Computed values

Compound	Symmetry	Case	Functional	Remark	Result
Pb2GeO4	P42/mbc	(100) surface	r2SCAN	-	surface energy γ 0.34 J/m2
Nb₄Cu₃O₁₄	#14	-	r2SCAN	-	calculated band-gap energy 0.00 eV
Be₅Zn₂Hg₃Te₁₀	#122	-	r2SCAN	-	G-modulus 27 GPa; modulus of elasticity 70 GPa
IrGe₄	#152	-	r2SCAN	-	enthalpy of formation -0.12 eV atom⁻¹
Sc₂CuKS₄	#63	-	the study of doping limits (r2SCAN, against HSE06's band edges)	-	p-type pinning energy relative to the VBM -0.26 eV; n-type doping limit (E_CBM − E_F) 0.28 eV
Zn5Sn2Si3N10	I-4	(310) surface	r2SCAN+rVV10	-	surface energy γ 2.22 J/m2
NiLuGe(210) surface	#62	without spin polarization	r2SCAN	-	surface energy γ 1.60 J/m2
lanthanum hafnate pyrochlore(211) surface	-	against: GaAs	HSE06, as a correction to r2SCAN	a learned potential puts a cut that couldn't be used 0.46 J/m² lower	ionisation potential at the HSE06 level 6.34 eV; EA (HSE06) 0.34 eV